PBEsol ΔSCF on r2SCAN+rVV10 geometries run on Ir(111), with a quarter layer of O in fcc hollows (2×2), surface Ir atom (bonded to 9 Ir, and to C of the adsorbate; 1.2 Å below the adsorbate-free surface's top heavy atom; one of 2 alike) beside intact adsorbed C2H2, coverage 0.98 per nm² (remark: a bond of the surface opens) finished: BE(Ir 4f7/2) relative to the Fermi edge with single-line experimental calibration = 60.44 eV, Ir 4f7/2 core-level shift with respect to the substrate line = -0.37 eV